DFT results

Calculations on N in an interstitial site at the Si-terminated 3C-SiC(111)/Si-terminated CoSi2(111) coincidence boundary (1.10 nm² of interface per solute atom, surface cell ratio 9:13, relative rotation 13.9°, residual SiC strain 1.5% / 1.5%) with GGA-PBEsol (remark: the same calculation in r2SCAN missed its lab check; an idealized interface, with no sites tried inside the SiC) yield a change in ideal work of separation per segregant atom, Rice-Wang thermodynamic model, segregant on the CoSi2 fracture surface (negative if embrittling) of 0.36 eV. With RPBE//rev-vdW-DF2, we obtain for the elementary step Al(C2H5)(acac)(ads) → Al(C2H5)(ads) + acac(ads) on NiAl(100) with Al termination (acac: acetylacetonate) (remark: the saddle has no imaginary mode on a rigid slab) an activation barrier relative to the adsorbed reactant of 0.61 eV. With r²SCAN+rVV10//rev-vdW-DF2, we obtain for SiH3 adsorbed on the Br-precovered (6.5 nm⁻²), Si-terminated (112) surface of tetragonal MoSi2 (1.24 nm² surface supercell) (remark: the same calculation in rev-vdW-DF2 missed its lab check on clean surfaces; the surface itself rearranges; the layer rearranges into a higher form than its reference, and a lower one may exist; the layer has a lower arrangement that the search missed) a ΔEf [SiH4(g)/H2(g) reference] of -0.11 eV and a change in E_ads with respect to the pristine surface (positive = less strongly bound) of 0.75 eV. Calculations on the gas-phase conversion of Ru(CH3O)F4 to Ru(CH3O)2F3 via protonolysis by CH3OH with release of HF with r²SCAN-D4//ωB97X-D3(BJ) (remark: the same calculation in ωB97M-V missed its lab check on transition metals' reaction enthalpies; a ground state's spin is unsure) yield a heat of reaction ΔH at 298 K of -3.0 kJ/mol.